DFT results

Within r²SCAN, Vac_Cl⁰ in lead chloride (PbCl₂) (Fm3̄m) (24-atom cell, Cl-rich growth conditions) is found to have a formation energy of 3.62 eV.
Within LDA, Vac_La⁰ in lanthanum yttrium oxide (LaYO₃) (P2₁/m) (30-atom supercell, referenced to the pure elements) is found to have a formation energy of 12.89 eV.